Relaxed structures from a DFT study of W on Si's site at the C core of the 90° Shockley partial in SiC (F-43m)

They can include metastable forms and reference structures, such as a clean host or a free molecule. Learned potentials proposed many of the starting structures, and made any amorphous part.

The defect in the dipole's cell (C288Si287W, charge +1, net moment 1 μB), relaxed in r2SCAN:
576
Lattice="15.0888 -15.1411 0.0158 16.9147 15.1411 -0.0209 0 0 12.3218" pbc="T T T"
Si 17.458 -12.285 0.012
C 8.445 -7.865 0.014
C 13.826 -7.876 0.006
Si 15.611 -7.251 0.005
C 15.647 -5.361 0.005
C 20.921 -5.393 0.004
Si 22.69 -4.814 0.018
Si 6.599 -4.688 0.01
Si 17.433 -4.735 0.003
C 22.739 -2.926 0.016
C 27.822 -2.897 0.018
C 6.522 -2.8 0.006
C 12.197 -2.819 0
C 17.543 -2.844 0.002
Si 2.869 -2.193 0.012
Si 14.036 -2.194 0.003
C 2.608 -0.307 0.034
C 14.3 -0.311 0.004
Si 0.805 0.324 0.007
Si 6.048 0.361 0.017
C 16.283 2.213 -0.001
C 27.268 2.184 0.002
Si 18.083 2.845 -0.005
Si 23.547 2.792 0.029
Si 29.055 2.846 -0.009
Si 12.825 2.898 0
C 18.156 4.735 0
C 23.554 4.706 0.015
C 12.868 4.764 0.005
Si 14.629 5.379 0.002
Si 19.951 5.358 0.003
Si 25.36 5.358 -0.003
C 9.338 7.236 -0.004
C 14.635 7.258 0.006
C 19.967 7.255 0.001
Si 11.102 7.844 0.018
Si 16.399 7.89 0
Si 21.754 7.896 0.004
C 11.075 9.71 0.043
C 16.359 9.778 -0.003
C 21.729 9.795 -0.005
Si 12.817 10.359 0.009
Si 18.124 10.412 -0.007
C 18.023 12.301 -0.013
Si 14.456 12.914 -0.011
Si 24.505 -2.405 0.125
Si 10.915 0.5 0.138
C 25.016 -0.596 0.439
Si 8.814 0.504 1.166
C 26.5 -0.473 1.348
C 9.41 -2.727 1.448
C 13.051 -12.927 1.547
C 14.739 -10.402 1.549
C 20.029 -10.37 1.53
Si 16.508 -9.77 1.548
C 11.139 -7.866 1.546
C 16.491 -7.884 1.545
C 21.773 -7.889 1.538
Si 18.261 -7.255 1.544
Si 12.938 -7.24 1.547
C 18.29 -5.373 1.544
C 7.55 -5.289 1.547
C 12.971 -5.343 1.547
Si 20.063 -4.767 1.546
Si 9.369 -4.652 1.508
Si 14.775 -4.724 1.546
C 20.149 -2.882 1.54
C 14.884 -2.832 1.548
Si 16.7 -2.202 1.539
Si 11.34 -2.147 1.526
C 22.247 -0.43 1.495
C 16.948 -0.316 1.526
Si 18.773 0.313 1.497
Si 30.166 0.321 1.515
C 3.258 2.228 1.534
C 13.651 2.221 1.541
C 18.972 2.201 1.527
C 8.449 2.317 1.466
Si 20.803 2.805 1.528
Si 26.327 2.814 1.543
Si 4.982 2.901 1.517
Si 10.201 2.944 1.524
Si 15.427 2.852 1.54
C 15.497 4.739 1.542
C 20.854 4.71 1.54
C 26.268 4.717 1.536
C 10.22 4.793 1.538
Si 6.696 5.395 1.507
Si 11.989 5.378 1.544
Si 17.275 5.371 1.54
C 17.29 7.262 1.54
C 22.669 7.261 1.546
Si 13.745 7.873 1.546
Si 19.07 7.894 1.539
C 13.707 9.754 1.548
C 19.038 9.79 1.536
Si 15.458 10.397 1.537
Si 20.818 10.435 1.535
C 15.36 12.286 1.525
Si 17.102 12.933 1.524
C 16.875 14.825 1.52
Si 14.818 -12.29 1.551
Si 11.152 -9.771 1.551
Si 23.543 -7.306 1.55
Si 7.546 -7.217 1.557
C 23.534 -5.456 1.56
Si 25.283 -4.858 1.623
C 3.82 -2.81 1.555
Si 21.923 -2.313 1.562
Si 26.934 -2.331 1.569
Si 5.607 -2.141 1.568
C 5.332 -0.256 1.614
C 11.759 -0.297 1.589
Si 3.477 0.344 1.564
Si 13.503 0.33 1.559
C 24.453 2.247 1.623
Si 22.655 5.345 1.558
C 11.988 7.242 1.555
C 25.24 -3.006 1.703
W 24.154 0.272 1.95
C 9.093 -0.275 2.894
Si 8.601 -2.1 3.021
C 19.571 -0.336 3.048
C 29.267 -0.329 3.015
Si 21.376 0.253 3.039
Si 27.41 0.289 3
Si 7.578 2.944 3.015
C 7.579 4.798 3.042
C 15.713 -12.924 3.09
Si 17.465 -12.286 3.093
C 12.055 -10.41 3.089
C 17.394 -10.403 3.087
Si 13.841 -9.774 3.089
Si 19.149 -9.764 3.081
C 8.445 -7.868 3.096
C 13.826 -7.881 3.086
C 19.129 -7.892 3.083
Si 15.61 -7.253 3.086
Si 20.892 -7.284 3.081
Si 10.242 -7.216 3.084
C 15.647 -5.364 3.084
C 20.898 -5.426 3.087
C 10.258 -5.293 3.071
Si 22.663 -4.866 3.098
Si 12.084 -4.697 3.087
Si 17.431 -4.737 3.083
Si 6.651 -4.63 3.093
C 22.663 -3.038 3.104
C 27.835 -2.897 3.102
C 12.167 -2.801 3.096
C 17.538 -2.847 3.08
C 6.644 -2.665 3.092
Si 2.862 -2.196 3.089
Si 14.027 -2.188 3.09
Si 19.327 -2.229 3.077
C 2.617 -0.306 3.088
C 14.302 -0.305 3.111
Si 0.818 0.326 3.071
Si 10.866 0.347 3.091
Si 16.109 0.325 3.084
C 21.683 2.15 3.089
C 11.017 2.237 3.06
C 16.291 2.214 3.077
C 27.25 2.181 3.061
C 5.821 2.35 3.069
Si 18.091 2.843 3.071
Si 29.047 2.835 3.064
Si 12.791 2.854 3.076
C 12.848 4.735 3.082
C 18.162 4.737 3.077
C 23.553 4.707 3.125
Si 9.342 5.393 3.073
Si 14.618 5.364 3.081
Si 19.958 5.361 3.08
Si 25.364 5.355 3.087
C 9.337 7.247 3.082
C 14.627 7.247 3.084
C 19.978 7.266 3.078
Si 11.106 7.839 3.101
Si 16.394 7.884 3.08
Si 21.77 7.913 3.083
C 11.087 9.695 3.126
C 16.355 9.773 3.076
C 21.76 9.834 3.075
Si 12.821 10.356 3.094
Si 18.121 10.409 3.073
C 18.019 12.298 3.064
Si 14.457 12.918 3.057
Si 6.012 0.5 3.216
Si 23.538 2.803 3.194
Si 24.342 -2.381 3.279
C 23.775 -0.563 3.873
Si 8.105 0.509 4.251
C 22.268 -0.519 4.461
C 8.438 2.318 4.55
C 13.039 -12.933 4.625
Si 14.812 -12.296 4.63
C 14.735 -10.407 4.629
C 20.029 -10.366 4.631
Si 11.154 -9.771 4.63
Si 16.505 -9.773 4.628
C 11.141 -7.866 4.623
C 16.488 -7.888 4.626
C 21.777 -7.886 4.622
Si 18.257 -7.259 4.623
Si 23.546 -7.294 4.639
Si 7.544 -7.22 4.637
Si 12.938 -7.243 4.625
C 18.283 -5.379 4.625
C 23.544 -5.439 4.647
C 7.548 -5.294 4.633
C 12.972 -5.348 4.622
Si 20.054 -4.777 4.625
Si 9.365 -4.656 4.623
Si 14.776 -4.727 4.624
C 20.124 -2.902 4.626
C 3.802 -2.829 4.623
C 14.887 -2.839 4.623
C 9.402 -2.73 4.62
Si 21.888 -2.351 4.629
Si 26.958 -2.279 4.638
Si 16.698 -2.204 4.62
Si 5.572 -2.143 4.628
C 26.723 -0.382 4.556
C 16.947 -0.318 4.617
Si 3.415 0.336 4.647
Si 13.44 0.341 4.646
Si 18.749 0.315 4.6
Si 30.153 0.316 4.578
C 3.252 2.229 4.623
C 13.64 2.222 4.62
C 18.958 2.204 4.612
Si 15.425 2.848 4.616
Si 20.78 2.819 4.621
Si 26.342 2.819 4.64
Si 4.978 2.907 4.62
Si 10.195 2.898 4.598
C 15.495 4.736 4.62
C 20.844 4.72 4.623
C 26.281 4.719 4.62
C 10.216 4.764 4.609
Si 6.698 5.394 4.594
Si 11.984 5.366 4.625
Si 17.275 5.367 4.618
C 11.986 7.233 4.636
C 17.288 7.257 4.619
C 22.664 7.267 4.629
Si 13.746 7.866 4.626
Si 19.068 7.889 4.619
C 13.712 9.744 4.626
C 19.033 9.782 4.613
Si 15.459 10.397 4.615
Si 20.812 10.426 4.613
C 15.361 12.289 4.602
Si 17.105 12.933 4.602
C 16.882 14.826 4.585
Si 25.301 -4.841 4.685
C 25.282 -2.987 4.74
Si 11.297 -2.15 4.651
C 5.159 -0.282 4.682
C 11.579 -0.268 4.694
C 24.559 2.141 4.734
Si 22.645 5.355 4.65
Si 24.987 0.246 4.999
C 7.823 -0.283 5.962
Si 8.318 -2.135 6.094
C 19.62 -0.341 6.109
C 29.357 -0.337 6.129
Si 21.481 0.249 6.07
Si 27.569 0.266 6.092
C 21.687 2.151 6.138
C 5.873 2.255 6.145
Si 7.588 2.93 6.102
C 7.579 4.786 6.128
Si 9.345 5.38 6.148
C 18.024 12.301 6.146
Si 14.468 12.908 6.146
C 15.707 -12.925 6.172
Si 17.458 -12.285 6.173
C 12.054 -10.41 6.171
C 17.394 -10.398 6.169
Si 13.839 -9.774 6.171
Si 19.148 -9.746 6.163
C 8.442 -7.875 6.176
C 13.823 -7.88 6.167
C 19.136 -7.872 6.164
Si 15.608 -7.253 6.167
Si 20.905 -7.261 6.162
Si 10.242 -7.233 6.164
C 15.643 -5.363 6.167
C 20.926 -5.387 6.167
C 10.271 -5.323 6.15
Si 22.699 -4.798 6.185
Si 6.598 -4.689 6.172
Si 12.091 -4.711 6.162
Si 17.429 -4.736 6.165
C 22.754 -2.91 6.189
C 27.843 -2.917 6.171
C 6.521 -2.8 6.167
C 12.196 -2.821 6.161
C 17.533 -2.846 6.163
Si 2.87 -2.193 6.172
Si 14.034 -2.196 6.163
Si 19.326 -2.225 6.157
C 2.61 -0.307 6.194
C 14.299 -0.313 6.163
Si 0.808 0.324 6.167
Si 16.097 0.323 6.151
Si 6.047 0.361 6.179
C 16.283 2.212 6.157
C 27.266 2.16 6.165
C 11.073 2.345 6.153
Si 18.082 2.843 6.154
Si 23.535 2.76 6.224
Si 29.046 2.837 6.156
Si 12.826 2.897 6.16
C 18.155 4.734 6.159
C 23.548 4.686 6.184
C 12.869 4.763 6.165
Si 25.351 5.34 6.164
Si 14.63 5.377 6.163
Si 19.949 5.357 6.164
C 9.34 7.235 6.158
C 14.635 7.256 6.166
C 19.966 7.255 6.161
Si 11.104 7.843 6.179
Si 16.399 7.889 6.16
Si 21.753 7.895 6.166
C 11.082 9.707 6.207
C 16.359 9.777 6.157
C 21.728 9.794 6.156
Si 12.826 10.352 6.167
Si 18.124 10.411 6.153
Si 24.521 -2.33 6.327
Si 10.916 0.5 6.298
C 25.068 -0.504 6.791
Si 8.814 0.504 7.327
C 26.591 -0.494 7.487
C 9.409 -2.729 7.609
C 8.45 2.317 7.627
C 13.051 -12.932 7.708
Si 14.815 -12.292 7.712
C 14.738 -10.404 7.71
C 20.03 -10.37 7.692
Si 11.132 -9.796 7.712
Si 16.507 -9.771 7.708
C 11.13 -7.881 7.707
C 16.49 -7.884 7.706
C 21.775 -7.887 7.699
Si 18.261 -7.253 7.705
Si 23.546 -7.303 7.711
Si 7.543 -7.222 7.718
Si 12.931 -7.249 7.708
C 23.542 -5.454 7.719
C 18.29 -5.371 7.704
C 7.548 -5.292 7.707
C 12.966 -5.349 7.708
Si 20.063 -4.759 7.706
Si 9.367 -4.655 7.668
Si 14.771 -4.728 7.707
C 20.145 -2.874 7.701
C 3.819 -2.81 7.717
C 14.878 -2.835 7.709
Si 21.917 -2.281 7.714
Si 26.964 -2.333 7.718
Si 16.692 -2.204 7.702
Si 5.606 -2.142 7.729
Si 11.339 -2.149 7.688
C 22.162 -0.388 7.654
C 16.934 -0.318 7.69
Si 3.476 0.344 7.726
Si 13.504 0.329 7.72
Si 18.753 0.311 7.664
Si 30.173 0.316 7.675
C 3.258 2.228 7.695
C 13.651 2.22 7.702
C 18.961 2.199 7.69
Si 26.268 2.736 7.71
Si 20.791 2.807 7.694
Si 4.982 2.902 7.678
Si 10.201 2.943 7.685
Si 15.428 2.85 7.701
C 15.497 4.738 7.703
C 20.847 4.711 7.702
C 26.243 4.672 7.697
C 10.221 4.791 7.699
Si 22.651 5.337 7.723
Si 6.697 5.396 7.668
Si 11.99 5.375 7.704
Si 17.275 5.37 7.701
C 11.99 7.238 7.715
C 17.289 7.261 7.702
C 22.666 7.258 7.707
Si 13.747 7.871 7.708
Si 19.069 7.894 7.7
C 13.711 9.75 7.71
C 19.037 9.79 7.697
Si 15.46 10.396 7.698
Si 20.817 10.436 7.696
C 15.365 12.283 7.687
Si 17.105 12.932 7.686
C 16.882 14.823 7.682
Si 25.291 -4.849 7.781
C 5.33 -0.256 7.775
C 11.76 -0.298 7.75
C 24.38 2.108 7.809
C 25.264 -3.004 7.866
Si 23.905 0.231 8.019
C 9.093 -0.276 9.055
Si 27.41 0.273 9.119
C 12.051 -10.416 9.249
C 17.394 -10.403 9.248
Si 13.837 -9.777 9.248
Si 19.149 -9.764 9.242
C 13.824 -7.884 9.247
C 19.13 -7.891 9.243
Si 15.609 -7.254 9.246
Si 20.893 -7.281 9.24
Si 10.237 -7.222 9.243
C 15.645 -5.365 9.245
C 20.901 -5.423 9.245
C 10.257 -5.297 9.231
Si 22.665 -4.858 9.25
Si 12.082 -4.7 9.248
Si 17.43 -4.736 9.244
C 22.672 -3.03 9.246
C 17.534 -2.848 9.241
Si 19.321 -2.227 9.238
Si 8.601 -2.101 9.182
C 19.548 -0.337 9.219
C 29.274 -0.332 9.175
Si 0.815 0.325 9.236
Si 21.337 0.266 9.182
C 11.017 2.236 9.221
C 16.289 2.213 9.24
C 27.245 2.171 9.222
C 5.822 2.35 9.229
Si 18.088 2.842 9.236
Si 29.035 2.828 9.22
Si 7.578 2.943 9.175
Si 12.792 2.853 9.237
C 12.848 4.734 9.244
C 18.161 4.736 9.239
C 7.58 4.797 9.203
Si 25.352 5.34 9.242
Si 9.343 5.392 9.234
Si 14.618 5.363 9.243
Si 19.956 5.361 9.242
C 9.339 7.245 9.242
C 14.627 7.247 9.247
C 19.976 7.267 9.24
Si 16.394 7.884 9.242
Si 21.769 7.913 9.242
C 16.355 9.773 9.24
C 21.759 9.835 9.235
Si 18.12 10.409 9.236
C 18.018 12.298 9.229
Si 14.461 12.918 9.219
C 15.712 -12.925 9.251
Si 17.464 -12.286 9.254
C 8.442 -7.876 9.255
Si 6.65 -4.63 9.253
C 27.844 -2.902 9.266
C 12.166 -2.802 9.258
C 6.643 -2.665 9.252
Si 2.861 -2.196 9.251
Si 14.025 -2.189 9.253
C 2.615 -0.306 9.251
C 14.3 -0.306 9.275
Si 10.867 0.347 9.252
Si 16.107 0.325 9.25
C 21.66 2.156 9.256
Si 23.526 2.771 9.329
C 23.545 4.69 9.282
Si 11.108 7.836 9.259
C 11.092 9.688 9.282
Si 12.824 10.355 9.255
Si 24.352 -2.365 9.406
Si 6.012 0.5 9.377
C 23.837 -0.528 9.852
Si 8.105 0.509 10.412
C 22.315 -0.513 10.56
C 26.729 -0.368 10.704
Si 30.138 0.315 10.739
C 8.438 2.318 10.71
C 13.036 -12.933 10.784
Si 14.81 -12.297 10.789
C 14.735 -10.407 10.789
C 20.028 -10.367 10.791
Si 11.154 -9.769 10.788
Si 16.505 -9.773 10.788
C 11.142 -7.865 10.783
C 16.488 -7.887 10.787
C 21.776 -7.887 10.781
Si 18.258 -7.258 10.783
Si 23.545 -7.296 10.796
Si 7.543 -7.22 10.794
Si 12.938 -7.242 10.785
C 18.285 -5.378 10.784
C 23.541 -5.441 10.802
C 7.548 -5.293 10.792
C 12.973 -5.347 10.783
Si 25.299 -4.85 10.83
Si 20.057 -4.774 10.782
Si 9.365 -4.656 10.783
Si 14.777 -4.727 10.785
C 20.133 -2.898 10.78
C 3.802 -2.829 10.785
C 14.888 -2.838 10.786
C 9.402 -2.73 10.78
Si 21.9 -2.342 10.764
Si 26.95 -2.272 10.789
Si 11.297 -2.15 10.812
Si 16.7 -2.204 10.783
Si 5.572 -2.142 10.79
C 5.159 -0.282 10.844
C 16.949 -0.318 10.786
Si 3.414 0.336 10.809
Si 13.439 0.341 10.81
Si 18.753 0.315 10.769
C 3.251 2.229 10.784
C 13.639 2.222 10.782
C 18.956 2.205 10.78
Si 15.425 2.848 10.779
Si 20.778 2.82 10.781
Si 26.343 2.827 10.786
Si 4.978 2.907 10.781
Si 10.195 2.898 10.759
C 15.494 4.736 10.782
C 20.843 4.721 10.787
C 26.281 4.724 10.779
C 10.216 4.764 10.769
Si 6.698 5.393 10.754
Si 11.984 5.366 10.786
Si 17.274 5.367 10.78
Si 22.645 5.357 10.799
C 11.986 7.233 10.798
C 17.288 7.258 10.781
C 22.663 7.269 10.787
Si 13.745 7.868 10.789
Si 19.068 7.889 10.78
C 13.709 9.748 10.793
C 19.033 9.782 10.775
Si 15.457 10.399 10.78
Si 20.812 10.426 10.774
C 15.357 12.292 10.77
Si 17.102 12.934 10.767
C 16.873 14.827 10.752
C 25.276 -3 10.871
C 11.578 -0.268 10.856
C 24.561 2.151 10.88
Si 24.974 0.274 11.021
C 7.823 -0.283 12.123
Si 21.553 0.249 12.209
Si 27.532 0.294 12.248
C 15.706 -12.924 12.332
C 12.059 -10.402 12.331
C 17.393 -10.398 12.329
Si 13.843 -9.77 12.33
Si 19.147 -9.747 12.324
C 19.134 -7.874 12.324
Si 20.903 -7.266 12.322
Si 10.246 -7.226 12.324
C 10.274 -5.319 12.311
Si 12.093 -4.708 12.323
Si 19.341 -2.225 12.315
Si 8.318 -2.134 12.254
C 19.661 -0.34 12.271
C 29.323 -0.33 12.303
Si 16.099 0.325 12.315
C 21.71 2.153 12.299
C 5.873 2.255 12.306
C 11.073 2.345 12.314
Si 7.588 2.93 12.263
C 7.578 4.786 12.289
Si 9.344 5.38 12.308
